Task: estimate the HSE06 ΔSCF on r2SCAN+rVV10 geometries result for a surface O atom (bonded to Zn, and to Si of the adsorbate; accepting an H bond from O; 0.6 Å above the adsorbate-free surface's top heavy atom) beside reacted SiH2I2 (split into SiH2 (on O) and 2 × I (on Zn)) on (0001)-oriented wurtzite-phase ZnO, surface-hydroxylated to 5.6 bridging OH groups/nm² (coverage = 0.92/nm2) (remark: its lab check passed, but had no case like this; the slab has an unscreened polarization field; the slab's own field lowers the top's lines by roughly 0.2 eV against the substrate's; other products may be lower).
Answer: O 1s core-level binding energy (CLBE, from the surface's pre-adsorption vacuum level, aligned to one measured peak) 533.61 eV and O 1s core-level shift with respect to the substrate line 0.49 eV

Q: What does r2SCAN + transition-state theory give for V_O in a-In2O3 (average over samples) (remark: a learned potential made the glass; not checked against measurements; some of HISS's saddles weren't converged)?
A: The log10 D_eff [cm²/s] (T = 100 °C, E_F = CBM, trapping at q = 0) is -16.5.

Task: estimate the r2SCAN meta-GGA result for an In atom (bonded to 5 O at 2.10 to 2.16 Å) in amorphous In-Zn-O with In:Zn = 2:1 (non-defective cell, melt-quench realization 7) (remark: such values missed their lab check, which had only other elements; a learned potential made the glass).
Answer: ¹¹⁵In C_Q -128 MHz and quadrupolar asymmetry parameter η_Q 0.71

Q: What does RPBE//r2SCAN+rVV10 give for the reaction O-Zr(C5H5)(NMe2)2* + H2O → O-Zr(C5H5)(NMe2)(OH)* + HNMe2 (co-reactant's ligand exchange; following O-H* + ZrCp(NMe2)3 → O-Zr(C5H5)(NMe2)2* + HNMe2; the grafted Zr is bonded to two O and one OH of the surface) on monoclinic HfO2(001) hydroxylated to 7.6 bridging OH/nm² (1.06 nm² surface cell) (remark: r2SCAN+rVV10 missed its lab check on barriers; a higher saddle may lie on the way; the barrier may be largely the molecule's release from another site; the path ends above the lowest product, and the step's own rise may be far lower)?
A: The overall barrier E_b (biggest climb from any state to a downstream state, up to and including desorption) is 0.84 eV.

Q: What does HSE06 (relaxed in HSE06) give for F-doped amorphous In-Ga-O (one F_O, In:Ga = 1:1) (O site with Ga–O = 1.83 Å and In–O = 2.09, 2.10 Å before defect formation) (remark: a learned potential made the glass; not checked against measurements; one site in one model; includes a lasting rearrangement of the glass)?
A: The V_O filling energy per ½F2 (charge +2 vacant, +1 occupied, ε_F at the CBM, negative if energy is released) is -4.30 eV.

Q: What does r2SCAN+rVV10 give for a loss peak (mostly the O-H stretch of weakly hydrogen-bonded OH bonded to two Al) in the infrared difference spectrum (after less before, reacting groups only, field normal to the surface, 20 cm-1 line width) of the step O-MoCl4* + H2O → O-MoCl3(OH)* + HCl (earlier: MoCl5 binds at O-H and loses Cl as HCl) on hydroxylated α-Al2O3(0001) (15.3 bridging OH/nm²) (1.4 nm² supercell) (remark: such values missed their lab check in r2SCAN+rVV10; the product may have lower forms)?
A: The harmonic vibrational wavenumber ν̃ is 3729 cm^-1.

Q: What does HSE06-D3(BJ)//r2SCAN+rVV10 give for the etch step (*O)2SiF2 + HF(g) + NH3(g) → (*O)SiF3 + *OH + NH3(g) (HF breaking the Si-O back bond, with NH3 as the proton's relay; once the site has reacted with 1 HF) on α-cristobalite SiO2(101) with 4.9 single silanols per nm² (1.63 nm² cell) (remark: not checked against measurements; a proton is already shared or passed in the adsorbed state)?
A: The total adsorption energy of both molecules before reaction, negative if bound is -1.60 eV.

Task: estimate the r2SCAN meta-GGA result for C migration by the interstitial mechanism in NbSi2 (P6222) (at the highest saddle for diffusion in three dimensions, C next to 2 Si and 1 Nb) (remark: rough, from a coarse k-mesh).
Answer: V_rel 8.1 Å^3

Q: What does LAK on r2SCAN geometries give for an O atom (bonded to 2 In and 1 Ga; 3.34 Å from the defect) at an O vacancy (charge +2; the missing O was bonded to 2 In and 1 Zn; nearest metals In at 2.4 Å, Zn at 2.5 Å, In at 2.6 Å, In at 3.3 Å and In at 3.6 Å) in amorphous indium gallium zinc oxide with an atomic ratio of In:Ga:Zn = 10:1:1 (remark: such values missed their lab check; a learned potential made the glass; the structure isn't a minimum in HSE06; includes a lasting rearrangement of the glass)?
A: The ¹⁷O quadrupolar coupling constant C_Q is 4.66 MHz.

Q: What does optB86b-vdW give for a 5-layer stack of MoSe2 in AbA CaC BcB CaC AbA stacking (sites lettered from the bottom, anions in capitals) (remark: not checked against measurements)?
A: The fixed lattice constant (a = a_monolayer) is 3.291 Å, the electrostatic potential jump from the vacuum below to the vacuum above is 0.0 mV and the OOP 2D polarization (positive when pointing up) is 0.000 pC/m.

Task: estimate the rev-vdW-DF2 result for a cluster of 6 rhodium atoms on the bare La2O3(0001) surface, hexagonal polymorph (most favorable adsorption geometry found, cluster unreacted with the surface) (remark: the same calculation in r2SCAN+rVV10 missed its lab check).
Answer: −E_form per atom of the adsorbed cluster, relative to isolated adatoms (positive = stable) 1.55 eV, single-atom removal energy, referenced to an isolated adatom on the surface 2.22 eV, formation energy per atom relative to the bulk metal 1.89 eV, binding energy per atom relative to free atoms (positive = bound) 4.23 eV, binding energy relative to separate adsorbed clusters of 4 and 2 atoms (positive if bound) 3.38 eV and binding energy relative to separate adsorbed clusters of 3 and 3 atoms (positive if bound) 4.21 eV

Q: What does HSE06 hybrid DFT give for a C dangling bond (backed by three Si) near the interface of Al2O3 on 4H-SiC(0001) (0.9 Å into the 4H-SiC from interface 2, the C face, (000-1), of 4H-SiC against Al2O3, total charge 0, reaction: C-H → bare C + H in a nearby bond) (remark: one path at one site in one model; may include a change elsewhere in the stack; this method missed its lab check)?
A: The energy barrier from the initial state to the transition state is 3.14 eV, the activation energy of the reverse reaction is 0.79 eV and the reaction energy, ΔE is 2.35 eV.

Q: What does HSE06 on r2SCAN geometries give for an O atom (bonded to 2 Ga and 1 Zn; 2.91 Å from the defect) at an O vacancy with one H 2.5 Å away (charge -1; as H on metal; the missing O was bonded to 2 In and 2 Zn; the metals nearest to the vacant site are In at 1.7 Å, Zn at 1.8 Å, In at 2.1 Å, Zn at 2.3 Å and Ga at 3.4 Å) in amorphous InGaZnO4 of low density (5.24 g/cm³) (remark: such values missed their lab check; a learned potential made the glass; it may ionize in a larger cell; metals trap two of the electrons, and in HSE06 such forms are almost never as stable as charge +1; the sign means little, as η is near 1)?
A: The ¹⁷O quadrupolar coupling constant C_Q is 4.95 MHz.

Task: estimate the HSE06 hybrid DFT result for a substitutional Rh impurity at the Ti site in tetragonal perovskite PbTiO3.
Answer: shortest Rh–O bond length, q = +1 1.74 Å, displacement of Rh from the lattice site in charge state +1 0.34 Å, shortest Rh–O bond length, q = 0 1.83 Å, displacement of Rh from the lattice site in charge state 0 0.33 Å, shortest Rh–O bond length, q = -1 1.99 Å and displacement of Rh from the lattice site in charge state -1 0.35 Å

Task: estimate the DFT (PBEsol) result for the band of the antisymmetric C-H stretch of CH3 bonded to C (one mode per cell) at the reacting site after the step Pt(MeCp)Me3 → Pt(MeCp)Me2* + Me* on bare Ir(111) (1.0 nm² cell) (remark: such values missed their lab check in r2SCAN+rVV10; other bonds also changed, which the equation doesn't show; the product may have lower forms).
Answer: harmonic vibrational wavenumber ν̃ 3054 cm^-1

Q: What does transition-state theory on rev-vdW-DF2//r2SCAN+rVV10 give for the reaction N-SiH2(NEt2)* + NH2 → N-SiH(NH2)(NEt2)* + H (ligand's substitution by a radical; following N-H* + SiH2(NEt2)2 → N-SiH2(NEt2)* + HNEt2; the grafted Si is bonded to one NH of the surface) on β-Si3N4(0001) surface with 6.0 NH2/nm² and 6.0 NH/nm² (surface cell area 1.50 nm²) (remark: not checked against measurements; a barrierless path may exist; a higher saddle may lie on the way; a lower path may exist)?
A: The base-10 logarithm of the per-site rate (s⁻¹, per free site) of barrier crossing from the gas at 1 Torr and 100 °C is 2.6, the base-10 logarithm of the per-site rate (s⁻¹, per free site) of barrier crossing from the gas at 1 Torr and 200 °C is 2.6, the base-10 logarithm of the per-site rate (s⁻¹, per free site) of barrier crossing from the gas at 1 Torr and 300 °C is 2.6 and the base-10 logarithm of the per-site rate (s⁻¹, per free site) of barrier crossing from the gas at 1 Torr and 400 °C is 2.6.

Q: What does r2SCAN-D4//ωB97X-D3(BJ) give for the gas-phase dissociative ionization e⁻ + NiMe2(tmeda) → NiMe(tmeda) + CH3⁺ + 2 e⁻ (tmeda: tetramethylethylenediamine) (remark: not checked against measurements)?
A: The thermochemical reaction threshold ΔE(0 K) is 12.25 eV.

Q: What does r2SCAN molecular dynamics give for the recoil ejection of GaCl from the surface of GaN(0001) carrying 3 Cl per 4 outermost Ga (8.724 eV recoil along the outward surface normal applied to GaCl as a unit, bridging ligands included, 3 Ga-N, 1 Ga-Cl and 1 Cl-Ga surface bonds, Ga 2.12 Å beneath the topmost atom, 1.05 nm² supercell, T = 0 K, single MD trajectory, fragment taken as the kicked atoms with any ligands carried along, less any that detached) (remark: may be off, as the trajectory didn't conserve energy well)?
A: The peak binding force on the escaping fragment is 5.37 eV/Å and the rise of the leaving fragment at the point of greatest force pulling it back is 0.90 Å.

Q: What does a mean-field microkinetic model on r2SCAN+rVV10//rev-vdW-DF2 (worse than guessing on published processes) give for thermal ALD of nickel films on Ni(111) from Ni(CH2CHCH2)2, with O2 as the second reactant (doses: 10 Pa for 2 s then 100 Pa for 10 s, with 5 s purges) (remark: this model missed its lab check; the growth of metal is probably false, as such processes give oxides; the model has no sink for the precursor's carbon, so any that stays limits growth; saturation is unsure, as dense layers rebuild the surface; unlimited, CVD-like growth from an endless supply of gas, with solid C favoured)?
A: The net per-cycle Ni growth at 400 °C is 5.3 atoms/nm².

Q: What does r2SCAN meta-GGA give for a V_O–2H complex near the HfO2/Si(001) interface (6.5 Å deep in a-HfO2 from interface 1 (top (001) surface of Si)) (remark: one site in one model; a metastable level in HSE06; the passivant doesn't stay bonded at the defect; an unsure charge correction; its depth differs with its charge; the same calculation in HSE06 missed its lab check)?
A: The defect level (+4/+3) above E_V of silicon is 0.32 eV.

Task: estimate the r2SCAN meta-GGA result for a substitutional vanadium impurity at the Al site in CuAu-I Ga0.5Al0.5As (ordered alloy).
Answer: shortest V–As bond length, q = 0 2.47 Å, displacement of V from the lattice site in charge state 0 0.02 Å, shortest V–As bond length, q = -1 2.49 Å and displacement of V from the lattice site in charge state -1 0.13 Å

Q: What does RPBE give for ordered In-for-Ge substitution (1 per 16 Ge sites) in Ge (Fd-3m, no. 227) (F-43m Ge15In cell, zero net charge, [111] tensile loading, transverse and shear stresses relaxed)?
A: The tensile Cauchy stress σ at a strain of 1% is 0.85 GPa, the tensile Cauchy stress σ at a strain of 2.5% is 2.16 GPa, the tensile Cauchy stress σ at a strain of 5% is 4.18 GPa, the tensile Cauchy stress σ at a strain of 7.5% is 6.02 GPa, the tensile Cauchy stress σ at a strain of 10% is 7.50 GPa and the tensile Cauchy stress σ at a strain of 12.5% is 8.72 GPa.

Q: What does r2SCAN meta-GGA give for phosphorus replacing arsenic at the gallium core of the Lomer edge dislocation in GaAs (F-43m, no. 216) (Burgers vector 1/2⟨110⟩, line along ⟨110⟩, glide plane (001), core structure: 5/7 ring, one defect per 16.0 Å of line) (remark: this method missed its lab check in Si; the crystal between the cell's cores is strongly sheared)?
A: The dislocation binding energy for a Fermi level 0.24 eV above the valence band maximum, positive if attractive is 0.20 eV and the dislocation binding energy for a Fermi level 0.37 eV above the valence band maximum, positive if attractive is 0.20 eV.

Q: What does DFT (PBEsol) give for Al on Si's site next to a vacancy of Si in 3C-SiC (F-43m) (in the lowest form on its migration path) (remark: the pair may not be bound; not checked against measurements)?
A: The lowest principal elastic dipole moment at charge -1 and E_F = E_v (positive sign: defect expands the lattice) is -18.5 eV, the elastic dipole tensor, middle principal component, q = -1, E_F at VBM, positive if the defect expands the lattice is -18.4 eV and the largest principal value of the elastic dipole tensor in charge state -1 with the Fermi level at the VBM (positive for lattice expansion) is 9.9 eV.

Task: estimate the result of a mean-field microkinetic model on optB88-vdW//rev-vdW-DF2 (worse than guessing on published processes) for thermal atomic layer deposition of Rh on Rh(111) using [RhCl(CO)2]2 and (CH3)3CNH2 (doses: 10 Pa for 2 s then 100 Pa for 10 s, with 5 s purges) (remark: this model missed its lab check; the model has no sink for the precursor's carbon, so any that stays limits growth; no growth of Rh; that may be false, as this functional puts deposition too far uphill).
Answer: net per-cycle Rh growth at 200 °C 0.0098 atoms/nm²

Task: estimate the r2SCAN ΔSCF on r2SCAN+rVV10 geometries result for a Hf atom (in C13H17HfO; bonded to O and 10 C, and to O of the surface) of reacted Hf(MeCp)2Me(OMe) (split into C13H17HfO (on Mo and O) and CH3 (on Mo)) on Mo(110)-(2×1) with 0.5 ML of O in threefold hollow sites (coverage = 0.55/nm2) (remark: not checked against measurements; other products may be lower; less sure for a transition metal in a compound).
Answer: core-level Hf 4f7/2 binding-energy shift (relative to Hf bonded to O and 11 C in gaseous Hf(MeCp)2Me(OMe), after adding the adsorbate-free surface's work function) 0.48 eV, initial-state part of the Hf 4f7/2 shift (relative to Hf bonded to O and 11 C in gaseous Hf(MeCp)2Me(OMe), after adding the adsorbate-free surface's work function) 2.69 eV and final-state (screening) part of the Hf 4f7/2 shift (relative to Hf bonded to O and 11 C in gaseous Hf(MeCp)2Me(OMe), after adding the adsorbate-free surface's work function) -2.21 eV

Task: estimate the r2SCAN meta-GGA result for a substitutional Ti impurity at the Mg site in MgO (M_tot = 0 μ_B at q = +2, M_tot = 1 μ_B at q = +1).
Answer: ΔQ (+2/+1) 1.10 amu^½ Å and ΔR_max between charge states +2 and +1 0.11 Å

Task: estimate the TASK on r2SCAN+rVV10 geometries result for a shorted capacitor of tetragonal (P42/nmc) Hf0.5Zr0.5O2 (100) between O-ended RuO2(100) electrodes (8 cation planes thick, ordered alloy, clamped to the polar phase's lattice, pseudocubic indices, fourfold axis in the plane along the polar phase's long axis, rutile RuO2 strained to fit the film, abrupt single-domain model) (remark: the same calculation in HSE06 missed its lab check; an electrode reconstructed).
Answer: average electron Schottky barrier of the top and bottom interfaces 3.42 eV and Φ_Bp (mean of top and bottom interfaces) 2.10 eV

Task: estimate the ωB97X-D3(BJ) result for the gas-phase ligand exchange SiF4 + Al(N(CH3)2)3 → SiF3N(CH3)2 + Al(N(CH3)2)2F.
Answer: entropy change of the reaction at 298 K and 1 bar 38.4 J/(mol K) and zero-point energy correction to the reaction enthalpy 0.9 kJ mol⁻¹

Q: What does r2SCAN meta-GGA give for a substitutional Mo impurity at the Cd site in CdTe (M_tot = 2 μ_B at q = +2, M_tot = 3 μ_B at q = +1)?
A: The ΔQ (+2/+1) is 6.18 amu^½ Å and the ΔR_max between charge states +2 and +1 is 0.23 Å.

Q: What does r2SCAN+rVV10 give for a substitutional Sr impurity at the Mo site in α-MoTe2 (remark: this charge state isn't settled)?
A: The shortest Sr–Te bond length, q = 0 is 2.99 Å, the displacement of Sr from the lattice site in charge state 0 is 0.08 Å, the shortest Sr–Te bond length, q = -1 is 3.01 Å and the displacement of Sr from the lattice site in charge state -1 is 0.05 Å.

Task: estimate the r2SCAN-D4//ωB97X-D3(BJ) result for the gas-phase abstraction Ir(EtCp)(CO)2 + O → Ir(cyclo[C(CHCH3)CHCHCHCH])(CO)2 + OH (remark: the same calculation in ωB97M-V missed its lab check on activation energies).
Answer: enthalpy of activation at 298 K (triplet pathway, from separated reactants) -81.6 kJ mol⁻¹